Simulation summary

Q: What does PBE give for a two-dimensional structure of BN (boron nitride) (+1.5% biaxial strain in its plane)?
A: The wavenumber of the lowest-lying optical phonon at the Brillouin zone centre (negative if imaginary) is 804.5 1/cm.

Task: estimate the PBE0@PBE result for HfPtS2Se2 (space group P3m1, #156).
Answer: calculated E_g (direct) 2.736 eV

Q: What does RPBE give for monoclinic KO3Cl (space group P21/m)?
A: The static relative permittivity is 6.8.
Experiment gives KO3Cl (P21/m) a static permittivity of 5.1 (298 K, at 60 MHz).

Q: What does r²SCAN give for ScAuGe (space group P63mc, #186) (at 15 GPa)?
A: The relative volume change is -10.12 %.

Q: What does r²SCAN give for Ti6GaPb (space group P-6m2, #187) (+1% uniaxial strain along [11-20])?
A: The calculated bandgap energy is 0.00 eV.

Q: What does PET-OMat-S (machine-learned potential) give for MoCoGe (space group P-62m, #189)?
A: The polycrystalline shear modulus in the Voigt-Reuss-Hill approximation is 87.09 GPa, the isotropic Young's modulus in the Voigt–Reuss–Hill (VRH) scheme is 228.7 GPa, the elastic constant C11 is 310.5 GPa, the elastic constant C12 is 127.8 GPa, the elastic constant C13 is 166.3 GPa and the elastic constant C33 is 290.9 GPa.

Q: What does PET-MAD-S 1.6 (machine-learned potential) give for Ti3NiSi4 (space group Pm, #6)?
A: The cell volume per atom is 14.1 Å3/atom.

Task: estimate the r²SCAN result for NaScF4 (space group P-6) (+2% biaxial strain in the (11-20) plane, other dimensions held) (remark: doubtful).
Answer: electron effective mass m* 7.87 m₀